According to DFT-PBEsol, Ta2ReOs (space group Fm-3m) (compare: elements) has a band gap in PBEsol of 0.00 eV.

According to DFT-PBEsol, GeBO2 (space group C2) (compare: mixture) has a band gap in PBEsol of 0.00 eV.

According to DFT-PBEsol, HfMnZn₂ (space group P6₃mc) (compare: mixture) has a band gap in PBEsol of 0.00 eV.

At the DFT-PBEsol level, ThCu₅Sb₃ (space group Cmcm) (compare: mixture) shows a band gap in PBEsol of 0.00 eV.